crystal, theory, remark, nearest-neighbour Al_ads–Ni_surf distance [Å], shortest bond between an Al atom of the adsorbate and an Al atom of the surface [Å], nearest-neighbour H_ads–Al_surf distance [Å], longest carbon-carbon bond length in the adsorbate [Å], largest Al-C bond length inside the adsorbate [Å], aluminum–hydrogen bond length in the adsorbate [Å]
AlH(EtCp) adsorbed on Al/Ni-terminated NiAl(110), rev-vdW-DF2, "some starts fell apart, so it may be short-lived", 2.44, 2.68, 1.71, 1.53, 2.45, 1.85